Simulation summary

| compound | symmetry | method | conduction-band effective mass [m_e] |
|---|---|---|---|
| monoclinic ScSb2Se2S2Br | No. 12 | r²SCAN | 0.36 |
| monoclinic Ag2KPO3S | No. 8 | r²SCAN | 0.34 |